Computed values

We ran r2SCAN+rVV10 on the (102) surface of Cu2Se [P43212] and found that its surface energy is 0.41 J/m2.

In experiments on Ta (bcc, Im-3m), the mean surface energy is 2.8 J/m². When the tetragonal Ta(110) surface [P42/mnm, no. 136] is calculated with DFT (r2SCAN), the surface energy is 2.77 J/m2.

We ran DFT (r2SCAN) on the Zr2Mo2C3(31-1) surface [C2/m, no. 12] and found that its surface energy is 1.89 J/m2.

We ran DFT (r2SCAN) on the pyrite-type ZnS2(201) surface and found that its surface energy is 0.43 J/m2.

When the CoFe2S3(021) surface [Imm2, no. 44] is calculated with DFT (r2SCAN) (remark: may be polar), the surface energy is 0.63 J/m2.

When the YMnFe4(211) surface [F-43m, no. 216] is calculated with DFT (r2SCAN), the surface energy is 1.71 J/m2.

We ran DFT (r2SCAN) on the layered perovskite Sr2VO4(001) surface and found that its surface energy is 0.73 J/m2.

When the Li2MgGa(110) surface [F-43m, no. 216] is calculated with DFT (r2SCAN), the surface energy is 0.82 J/m2.

We ran DFT (r2SCAN) on the WSiC2(10-10) surface [P63mc, no. 186] and found that its surface energy is 2.53 J/m2.

We ran r2SCAN+rVV10 on the Ba6CoIn2Ta3O18(10-17) surface [R-3m, no. 166] (spin polarisation off) (remark: may be polar) and found that its surface energy is 1.42 J/m2.

We ran DFT (r2SCAN) on the K5Te(021) surface [Pmmn, no. 59] (remark: perhaps lowered by a distortion) and found that its surface energy is 0.10 J/m2.

When the (110) surface of SeO2 [P212121] is calculated with r2SCAN+rVV10, the surface energy is 0.27 J/m2.

When the CsCuGeSe3(110) surface [P2221, no. 17] is calculated with DFT (r2SCAN), the surface energy is 0.21 J/m2.

When the In2B3Se3(001) surface [P-1, no. 2] is calculated with DFT (r2SCAN) (remark: perhaps lowered by a distortion), the surface energy is 0.13 J/m2.

When the BiSnSe2(201) surface [P4/mmm, no. 123] is calculated with r2SCAN+rVV10, the surface energy is 0.08 J/m2.

When the FrPbF3(11-20) surface [R3m, no. 160] is calculated with r2SCAN+rVV10, the surface energy is 0.21 J/m2.